* MoZnMg2N4 (I-42m): DFT (r2SCAN) density-of-states mass of conduction electrons 0.75 m_0, conduction band effective density of states N_c at 300 K 1.6e+19 per cm³, energy of the next conduction band above the lowest one 1.16 eV, m_h 1.3 m_0, hole DOS effective mass 3.4 m_0, N_v at 300 K 1.5e+20 per cm³
* C9H14BrCl3 (P-1): r2SCAN+rVV10 density-of-states mass of conduction electrons 4.0 m_0, conduction band effective density of states N_c at 300 K 2e+20 per cm³, energy of the next conduction band above the lowest one 0.04 eV, m_h 22 m_0, hole DOS effective mass 13 m_0, N_v at 300 K 1.2e+21 per cm³
* NpTl3O6 (Fm-3m): DFT (r2SCAN) density-of-states mass of conduction electrons 26 m_0, conduction band effective density of states N_c at 300 K 3.3e+21 per cm³, energy of the next conduction band above the lowest one 0.75 eV, m_h 0.60 m_0, hole DOS effective mass 1.7 m_0, N_v at 300 K 5.5e+19 per cm³
* PuScTl2Se4 (P2/m): r2SCAN+rVV10 density-of-states mass of conduction electrons 14 m_0, conduction band effective density of states N_c at 300 K 1.4e+21 per cm³, gap to the next-higher conduction band in the same spin channel 0.03 eV, m_h 12 m_0, hole DOS effective mass 13 m_0, N_v at 300 K 1.1e+21 per cm³
* SrHf4As6O24 (R-3): DFT (r2SCAN) density-of-states mass of conduction electrons 0.58 m_0, conduction band effective density of states N_c at 300 K 1.1e+19 per cm³, energy of the next conduction band above the lowest one 0.45 eV, m_h 28 m_0, hole DOS effective mass 22 m_0, N_v at 300 K 2.7e+21 per cm³
* PtY3Rb3O8 (R-3m): DFT (r2SCAN) density-of-states mass of conduction electrons 2.1 m_0, conduction band effective density of states N_c at 300 K 7.7e+19 per cm³, energy of the next conduction band above the lowest one 0.67 eV, m_h 2.5 m_0, hole DOS effective mass 6.0 m_0, N_v at 300 K 3.7e+20 per cm³
* PbFe(SeO4)2 (C2/m): r2SCAN+U density-of-states mass of conduction electrons 0.63 m_0, conduction band effective density of states N_c at 300 K 1.2e+19 per cm³, gap to the next-higher conduction band in the same spin channel 0.52 eV, m_h 18 m_0, hole DOS effective mass 15 m_0, N_v at 300 K 1.5e+21 per cm³
* C4H14Cl2N2Pd (P21/c): r2SCAN+rVV10 density-of-states mass of conduction electrons 14 m_0, conduction band effective density of states N_c at 300 K 1.3e+21 per cm³, energy of the next conduction band above the lowest one 0.00 eV, m_h 50 m_0, hole DOS effective mass 23 m_0, N_v at 300 K 2.8e+21 per cm³